La2Y2Au3 (I213)
functional: r2SCAN meta-GGA
mean La Bader volume: 23.8 Å^3
mean Y Bader volume: 17.2 Å^3
mean Au Bader volume: 35.9 Å^3

SrAg2Se2 (P-3m1)
functional: r2SCAN+rVV10
mean atomic volume: 24.4 Å³/atom